{"compound": "IrBiSe", "space_group": "#198", "system": "T/K = 300", "method": "r2SCAN meta-GGA", "median phonon MFP for thermal transport [nm]": 130, "median vg (heat carriers) [km/s]": 2.2, "median phonon lifetime (heat-carrying modes) [ps]": 55}
{"compound": "spinel Hf3N4", "system": "T/K = 300", "method": "r2SCAN meta-GGA", "median phonon MFP for thermal transport [nm]": 81, "median vg (heat carriers) [km/s]": 3.0, "median phonon lifetime (heat-carrying modes) [ps]": 26}